DFT results

## Mg₃PdGa₃Si₂ (P6̄2m)
r2SCAN meta-GGA results
wavelength (dip in reflectance): 540 nm
reflectance (dip in reflectance): 57 %

## Cu₁₃Si₂ (P1̄)
r2SCAN meta-GGA results
calculated band gap: 0.00 eV